Simulation summary

## BaSr2Pb3S6 in #12
r²SCAN0 results
computed VBM–CBM gap: 3.37 eV

## TiRh2Li in #123, constrained to the TiRh2Zn lattice
r2SCAN results
average nearest-neighbor distance: 2.626 Å
mean distance d_avg of the 14 nearest atoms from the Li site: 2.800 Å

## AuAg2Zn in #139
rev-vdW-DF2 results
remark: doubtful: it includes the strain energy of another functional's geometry
ΔE_f: -0.10 eV per atom

## Ag2GeS2Te in #36
r2SCAN results
computed direct gap E_g,dir: 0.811 eV

## CuAl2-type Ta2Ni in #140
SevenNet-l3i5 (machine-learned potential) results
remark: without LO-TO splitting
highest phonon wavenumber at q = 0 (without LO–TO splitting): 305 cm⁻¹

## Sn2Cd2STe2Se in #6, constrained to the Sn2Ge2STe2Se lattice
vdW-DF2 results
density of states within about 0.2 eV of the Fermi energy: 0.091 states/eV per atom

## Na2Mg2AsBi in #99
PET-OMat-S (machine-learned potential) results
incompressibility: 27 GPa

## Ti4CuAgAl6 in C2/m
SOGGA results
ΔE_f: -0.37 eV per atom

## Ca2ScNbO6 in #148
mBJ results
computed direct gap E_g,dir: 4.357 eV

## Mo3W3Pt2 in R32
AM05 results
volume per atom: 15.2 Å³/atom

## CaMgTl2BrCl5 in #1
MACE-MPA-0 (machine-learned potential) results
maximum phonon frequency at Γ (simulation cell): 250.0 cm⁻¹
CaMgTl2Cl6–CaMgTl2Br6 mixing energy (R-3 endmembers as reference): -0.593 meV atom⁻¹

## Cs5AgO2Te in #123
GAM results
remark: doubtful
directionally averaged hole effective mass (harmonic mean): 1.876 mₑ